Simulation summary

At the SCAN level, the Ca-Rh-Zn compound Ca2Rh3Zn [R-3m] (under uniaxial strain of +2% in the [0001] direction) shows a density of states N(E) averaged over approximately EF ± 0.2 eV of 0.918 states/eV per atom.
According to DFT-LDA, MoVS3Se [Pm] has a density of states N(E) averaged over approximately EF ± 0.2 eV of 0.528 states/eV per atom.
At the GGA-PBEsol level, kotulskite (palladium monotelluride) (sheared by +2.25% between the [1-100] and [0001] axes) shows a density of states N(E) averaged over approximately EF ± 0.2 eV of 0.475 states/eV per atom, a mean carrier speed at the Fermi energy of 5.982 10⁵ m/s, a strain energy of 0.523 meV/atom and a stress in shear of 0.458 GPa.
According to HSE06+D3(BJ), SnZrSe2Te2 [Cm] (-3.6% biaxial strain parallel to (100), zero out-of-plane strain) has a density of states N(E) averaged over approximately EF ± 0.2 eV of 0.162 states/eV per atom.
According to DFT-LDA, the La-Ir-Cu-Zn compound La2Ir3CuZn4 [P-4m2] (fixed La2Ir3CuAl4 cell) has a density of states N(E) averaged over approximately EF ± 0.2 eV of 0.409 states/eV per atom.
At the SOGGA level, the Pt-Ag-Cu compound Pt3Ag2Cu2 [C2/m] shows a density of states N(E) averaged over approximately EF ± 0.2 eV of 0.608 states/eV per atom.
According to AM05, AuCu4In [Cmmm] (on the lattice of AuAg4In) has a density of states N(E) averaged over approximately EF ± 0.2 eV of 0.324 states/eV per atom.
At the LAK level, V2C [I4/mcm] (on the lattice of V2B) shows a density of states N(E) averaged over approximately EF ± 0.2 eV of 0.503 states/eV per atom.
According to vdW-DF-cx, Hf3NbCN3 [Amm2] (under biaxial strain of -1.5% in the (001) plane) has a density of states N(E) averaged over approximately EF ± 0.2 eV of 0.286 states/eV per atom.
According to r²SCAN, the Pt-Zn-Pb compound Pt2ZnPb2 [P-3m1] has a density of states N(E) averaged over approximately EF ± 0.2 eV of 0.399 states/eV per atom.
According to OFR2, niobium carbide (Nb3C2) [P4/mbm] has a density of states N(E) averaged over approximately EF ± 0.2 eV of 0.444 states/eV per atom.
According to GGA-PBEsol, the W-Ir-Pt-Ag compound W4Ir2PtAg [Pmm2] has a density of states N(E) averaged over approximately EF ± 0.2 eV of 0.530 states/eV per atom.
At the GGA-PBEsol level, the Ni-Zn-Sn compound Ni3Zn2Sn [P-3m1] (sheared by +1.2% between the [11-20] and [0001] axes) shows a density of states N(E) averaged over approximately EF ± 0.2 eV of 0.497 states/eV per atom, a strain energy of 0.210 meV/atom and a stress in shear of 0.434 GPa.
According to r²SCAN, the Ca-Au-Cd compound CaAuCd3 [I4mm] has a density of states N(E) averaged over approximately EF ± 0.2 eV of 0.463 states/eV per atom.
At the GGA-PBEsol level, Al3N2As [I-4m2] (+1.5% biaxial strain in the (001) plane, other dimensions held) shows a density of states N(E) averaged over approximately EF ± 0.2 eV of 0.086 states/eV per atom, a strain energy of 5.462 meV/atom and an average in-plane stress (tensile positive) of 4.232 GPa.
At the rVV10 level, NbSnS2Se2 [C2/m] (sheared by +1.5% between the [010] and [001] axes) shows a density of states N(E) averaged over approximately EF ± 0.2 eV of 0.412 states/eV per atom, a strain energy of 0.580 meV/atom and a stress in shear of 0.520 GPa.
At the r²SCAN level, La2CuSn6 [Amm2] (+3% biaxial strain in the (001) plane) shows a density of states N(E) averaged over approximately EF ± 0.2 eV of 0.303 states/eV per atom, a strain energy of 17.17 meV/atom and an average in-plane stress (tensile positive) of 3.292 GPa.
According to r2SCAN+D4, indium sulfide (In3S4) [C2/m] has a density of states N(E) averaged over approximately EF ± 0.2 eV of 0.156 states/eV per atom.
At the GGA-PBEsol level, nickel monosilicide [Pmmn] (sheared by +3.38% between the [001] and [010] axes) shows a density of states N(E) averaged over approximately EF ± 0.2 eV of 0.280 states/eV per atom, a mean carrier speed at the Fermi energy of 5.865 10⁵ m/s, a strain energy of 5.214 meV/atom and a stress in shear of 4.389 GPa.
At the rSCAN level, Hg2ZnS2Se [I4mm] (fixed Cd2ZnS2Se cell) shows a density of states N(E) averaged over approximately EF ± 0.2 eV of 0.312 states/eV per atom.
At the GGA-PBEsol level, γ′-TiCo3 (under biaxial strain of -1.5% in the (110) plane) (remark: doubtful) shows a density of states N(E) averaged over approximately EF ± 0.2 eV of 1.302 states/eV per atom and a strain energy of -1.251 meV/atom.
According to BEEF-vdW, La3Rh2InGa2 [Amm2] has a density of states N(E) averaged over approximately EF ± 0.2 eV of 0.826 states/eV per atom.
At the rev-vdW-DF2 level, Ba2SbVN4 [P4mm] shows a density of states N(E) averaged over approximately EF ± 0.2 eV of 0.231 states/eV per atom.
At the HSEsol level, LuNi2 Laves phase [Fd-3m] shows a density of states N(E) averaged over approximately EF ± 0.2 eV of 0.374 states/eV per atom.
According to N12, the Ir-Ni compound Ir2Ni [P-3m1] (under biaxial strain of -0.75% in the (11-20) plane) has a density of states N(E) averaged over approximately EF ± 0.2 eV of 1.260 states/eV per atom, a mean carrier speed at the Fermi energy of 4.043 10⁵ m/s, a strain energy of 2.982 meV/atom and an average in-plane stress (tensile positive) of -4.765 GPa.
At the SCAN+rVV10 level, AgSb2Se4 [R-3m] (remark: doubtful) shows a density of states N(E) averaged over approximately EF ± 0.2 eV of 0.448 states/eV per atom.
According to r2SCAN+rVV10, the V-Ag compound V3Ag [Pm-3m] (7.5 GPa) has a density of states N(E) averaged over approximately EF ± 0.2 eV of 1.563 states/eV per atom and a mean carrier speed at the Fermi energy of 2.538 10⁵ m/s.
According to r²SCAN, the W-Co compound WCo2 [C2/m] (6 GPa) has a density of states N(E) averaged over approximately EF ± 0.2 eV of 0.988 states/eV per atom.
According to r²SCAN, the Ca-Pt-Au compound CaPt2Au4 [I4/mmm] (under uniaxial strain of +2.4% in the [110] direction, other dimensions fixed) has a density of states N(E) averaged over approximately EF ± 0.2 eV of 0.389 states/eV per atom, a strain energy of 6.909 meV/atom and a tension-positive uniaxial stress of 4.698 GPa.
At the r2SCAN+SOC level, YPt2B2C [I4/mmm] (-2% uniaxial strain along [001]) shows a density of states N(E) averaged over approximately EF ± 0.2 eV of 0.325 states/eV per atom, a strain energy of 5.023 meV/atom and a tension-positive uniaxial stress of -6.203 GPa.
At the r²SCAN level, NiAs-type PtSn (under biaxial strain of +1.5% in the (11-20) plane) shows a density of states N(E) averaged over approximately EF ± 0.2 eV of 0.364 states/eV per atom, a mean carrier speed at the Fermi energy of 9.781 10⁵ m/s, a strain energy of 5.523 meV/atom and an average in-plane stress (tensile positive) of 2.930 GPa.
According to r²SCAN, the Al-Mo-Cu compound Al3Mo2Cu [P4/mmm] (under biaxial strain of +2% in the (001) plane) has a density of states N(E) averaged over approximately EF ± 0.2 eV of 0.526 states/eV per atom, a strain energy of 9.524 meV/atom and an average in-plane stress (tensile positive) of 4.951 GPa.